Calculated properties

Formula  System  Functional  Remark  Closest platinum–oxygen distance, charge state +1 [angstrom]  off-center displacement of Pt (charge state +1) [angstrom]  Closest platinum–oxygen distance, charge state 0 [angstrom]  off-center displacement of Pt (charge state 0) [angstrom]
rhombohedral BTO  Pt replacing Ba (Pt_Ba)  HSE  this charge state isn't settled  1.93  1.42  2.03  1.56